DFT results

Formula & Case & Method & Remark & Result \\
\hline
TS for C penetration into the Al/Ru-terminated RuAl(110) surface & carbon coverage 1.3 nm⁻², connecting the most favorable sites at most 2.15 Å and 2.15–4.3 Å beneath the surface & rev-vdW-DF2 & - & vibrational frequency of C in the fixed host (lower of two modes across the path) 435 cm⁻¹; vibrational frequency of C in the fixed host (higher of two modes across the path) 924 cm⁻¹ \\
an extra C atom in amorphous Ru72B28 & in one cell, at the most stable site, with nearby atoms Ru 1.96, Ru 2.02, Ru 2.03, Ru 2.06, Ru 2.26, Ru 2.37 Å away & r²SCAN & a most stable site has a host atom moved to another place, and a lower one may have been missed; a learned potential made the glass & vibrational frequency of C in the fixed host (lowest of three modes) 290 cm⁻¹; vibrational frequency of C in the fixed host (middle of three modes) 557 cm⁻¹; vibrational frequency of C in the fixed host (highest of three modes) 695 cm⁻¹ \\